formula, symmetry, theory, enthalpy of mixing ΔH_mix from the P1 end members PdSi₃P₂ and PdGe₃P₂ [meV/atom]
Ge2 P2 Pd1 Si1, #1, hybrid DFT (HSE06), 12.92